DFT results

compound, symmetry, case, functional, remark, result
tetragonal HfPd2, "I4/mmm, No. 139", -, HSE, -, formation energy per atom -0.97 eV/atom
A15 Zr3Au, "Pm-3n, No. 223", -, PET-OMAD-S (machine-learned potential), -, bulk modulus K 118 GPa
TiZr2S3Se3, P3m1, on the lattice of HfZr2S3Se3, HSE06+D3(BJ), -, calculated bandgap 0.88 eV
tetragonal LiAg4Br5, "I4/m, No. 87", -, r²SCAN, without LO-TO splitting, top zone-centre optical mode 179 cm⁻¹
Ag2Ga2S3Te, C2, +0.75% biaxial strain in the (010) plane, revPBE0, without LO-TO splitting, top zone-centre optical mode 338 cm⁻¹
rhombohedral MgZn4SSe4, "R3m, No. 160", -, PET-OMat-S (machine-learned potential), -, bulk modulus K 55 GPa
orthorhombic MgSnPSb, "I2_12_12_1, No. 24", -, GGA-PBEsol, -, calculated Eg^dir 0.412 eV
monoclinic CsK3NaH5, "Cm, No. 8", -, PET-MAD-S 1.6 (machine-learned potential), -, formation energy per atom -0.23 eV/atom
orthorhombic Ta4Pd5Pt, "Cmmm, No. 65", -, MS0, -, DOS near EF (about ±0.2 eV) 0.610 states/eV per atom
tetragonal LaPtAs, "I4_1md, No. 109", (110) in-plane biaxial strain of +1.5%, HSE, -, DOS near EF (about ±0.2 eV) 0.330 states/eV per atom; strain energy per atom 5.783 meV atom⁻¹; average of the two in-plane principal stresses (tension taken as positive) 2.669 GPa
tetragonal Ga2AlP2Sb, "I-4m2, No. 119", under 1.5 GPa pressure, PET-OMat-S (machine-learned potential), -, "average lattice thermal conductivity at room temperature 16.98 W/(m·K); κL (⊥ c, 300 K) 19.88 W/(m·K); directionally averaged lattice thermal conductivity at room temperature without isotope scattering 17.25 W/(m·K)"
cubic TiCu2Ir, "Fm-3m, No. 225", -, PET-OMat-S (machine-learned potential), -, lowest q = 0 optical phonon frequency ν_opt (minus sign if imaginary) 123.7 cm⁻¹